Calculated properties

At the HSE06 hybrid DFT level, Sn on Ga's site next to a vacancy of Ga in zinc-blende GaAs in F-43m (charge -1, spin 1/2, about C1 symmetry, nucleus: As with 4 Ga at 2.45 to 2.48 Å, 4.07 Å from the atom with the most spin, the lower in isotropic coupling's size of 2 such) (remark: probably depends on the cell's size; sensitive to the k-mesh; the isotropic part lacks core polarization; in a test radical the isotropic part was over 25% off the all-electron value) shows a smallest-magnitude principal value of the ⁷⁵As hyperfine tensor of 3.40 MHz, an arsenic-75 hyperfine tensor eigenvalue with the middle absolute value of 3.96 MHz and a ⁷⁵As principal hyperfine coupling constant of largest magnitude of 49.3 MHz.